Calculated properties

Formula & Symmetry & Case & Functional & Remark & Formation enthalpy [eV] \\
\hline
MgScRhPt & F$\bar{4}$3m & V$_{Pt}^{×}$, 32-atom cell, from the pure elements & PET-OMat-S (machine-learned potential) & - & 2.54 \\
RhAuCu$_4$ & F$\bar{4}$3m & V$_{Cu}^{×}$, 24-atom cell, from the pure elements & GGA-PBEsol & - & 0.59 \\
In$_3$GaAs$_4$ & Pm & As$_{i}^{×}$, 32-atom cell, from the pure elements & GGA-PBEsol & - & 2.00 \\
La2Ag3CuAl4 & P-4m2 & neutral La-on-Al antisite (site 1 of 3), 40-atom cell, from the pure elements & vdW-DF & doubtful: it includes the strain energy of another functional's geometry & 1.68 \\
LaB2C & R-3m & neutral La vacancy (3-fold site), 48-atom cell, from the pure elements & HSE & doubtful: it includes the strain energy of another functional's geometry & 5.38 \\
MgRh$_4$In$_3$ & I4/mmm & In$_{Mg}^{×}$, 32-atom cell, from the pure elements & r²SCAN & - & 0.46 \\
Pt$_2$Ag$_3$ & P2/m & V$_{Pt}^{×}$ (next to 10 Ag and 2 Pt), 40-atom cell, Ag-rich & r2SCAN+SOC & doubtful: it includes the strain energy of another functional's geometry & 0.91 \\
Pt$_4$S$_2$Se$_5$Te & P3m1 & V$_{Se}^{×}$ (site 2 of 5), 36-atom cell, from the pure elements & rVV10 & - & 1.78 \\
In7AlP8 & Fmm2 & neutral In vacancy (site 2 of 3), 32-atom cell, from the pure elements & mBEEF & doubtful: it includes the strain energy of another functional's geometry & 4.91 \\
ScInAl$_2$N$_4$ & Pmm2 & V$_{N}^{×}$ (site 1 of 4), 32-atom cell, from the pure elements & TM & doubtful: it includes the strain energy of another functional's geometry & 3.27 \\
HfPt$_4$Se$_9$Te & P3m1 & V$_{Se}^{×}$ (site 1 of 9), 45-atom cell, from the pure elements & MACE-MPA-0 (machine-learned potential) & doubtful: it includes the strain energy of another functional's geometry & 1.47 \\
Sn$_5$Ge$_3$Si$_6$ & P1 & Sn$_{Si}^{×}$ (next to 2 Ge, 1 Si and 1 Sn), 28-atom cell, from the pure elements & HSE & doubtful: it includes the strain energy of another functional's geometry & -0.03 \\
Sr7Bi3O2 & I4/mmm & neutral Bi-on-Sr antisite (site 3 of 3), 24-atom cell, from the pure elements & r²SCAN & - & 1.94 \\
Ga$_5$As$_4$Sb & I$\bar{4}$m2 & V$_{As}^{×}$ (site 1 of 2), 30-atom cell, from the pure elements & HSE & doubtful: it includes the strain energy of another functional's geometry & 3.76 \\
MnSnSe$_4$ & C2/m & V$_{Se}^{×}$ (next to 2 Mn and 1 Sn), 36-atom cell, from the pure elements & DFT-LDA & doubtful: it includes the strain energy of another functional's geometry & 1.23 \\
Zr2N2O & I4/mmm & neutral Zr interstitial, 25-atom cell, from the pure elements & GGA-PBEsol & - & 1.43 \\
Ti$_2$GeN & R$\bar{3}$m & V$_{N}^{×}$, 28-atom cell, from the pure elements & PET-OMAD-S (machine-learned potential) & - & 4.47 \\
CdGa$_2$SiO$_6$ & P$\bar{3}$m1 & V$_{Cd}^{×}$, 40-atom cell, from the pure elements & GGA-PBEsol & - & 3.91 \\
MoCo$_4$Pt & F$\bar{4}$3m & V$_{Pt}^{×}$, 24-atom cell, from the pure elements & SevenNet-l3i5 (machine-learned potential) & - & 1.88 \\
Mo12PtSi3 & Pmmm & neutral C interstitial, 32-atom cell, from the pure elements & GGA-PBEsol & - & 2.91 \\
Sr2Pt4Si3 & C2 & neutral Pt vacancy (4-fold site), 36-atom cell, from the pure elements & SevenNet-l3i5 (machine-learned potential) & - & 1.79 \\
AgHg$_2$InS$_4$ & I$\bar{4}$2m & O$_{i}^{×}$, 32-atom cell, from the pure elements & GGA-PBEsol & - & -0.30 \\
NaAuS$_2$O$_8$ & P2$_1$/c & S$_{i}^{×}$, 48-atom cell, from the pure elements & MACE-MPA-0 (machine-learned potential) & - & 1.50 \\
Ga$_2$AlN$_3$ & P31m & Al$_{i}^{×}$, 36-atom cell, from the pure elements & GGA-PBEsol & - & 7.85 \\
PtPd$_2$In & P4/mmm & In$_{Pt}^{×}$, 32-atom cell, from the pure elements & TM & doubtful: it includes the strain energy of another functional's geometry & -0.96 \\
K$_2$SiAs$_2$ & Ibam & V$_{Si}^{×}$, 30-atom cell, from the pure elements & r²SCAN & - & 2.99 \\
FeTeO$_3$F & P2$_1$/c & Cu$_{i}^{×}$, 48-atom cell, from the pure elements & r2SCAN+rVV10 & not the ground state; doubtful: it includes the strain energy of another functional's geometry & 1.06 \\
Ti8CN3 & P-4m2 & neutral N vacancy (site 2 of 2), 24-atom cell, from the pure elements & GGA-PBEsol & - & 5.06 \\
CaScCuS$_2$Te & Cmcm & Te$_{S}^{×}$, 36-atom cell, from the pure elements & GAM & doubtful: it includes the strain energy of another functional's geometry & 1.37 \\
Sn$_5$GeSe$_6$ & C2/m & V$_{Se}^{×}$ (site 1 of 2), 36-atom cell, from the pure elements & r²SCAN & doubtful: the cell's symmetry or starting geometry may have kept it from a lower structure & 1.91 \\
MgGa$_5$ & C2/m & B$_{i}^{×}$, 36-atom cell, Mg-rich & DFT-LDA & doubtful: it includes the strain energy of another functional's geometry & 1.44 \\
Ba$_3$Cu$_3$Si$_2$ & R$\bar{3}$m & V$_{Ba}^{×}$ (14-fold site), 32-atom cell, from the pure elements & HSE & doubtful: it includes the strain energy of another functional's geometry & 0.44 \\